DFT results

Task: estimate the r2SCAN result for the face-centred cubic Ir(111) / Si / face-centred cubic Ir(111) stack with Si at 3.5 × 10¹⁴ cm⁻² (bottom layer named first, in-plane close-packed rows parallel, upper lead aligned with lower lead) (remark: an idealized interface).
Answer: net Bader charge per area of the Si 4.2 e/nm²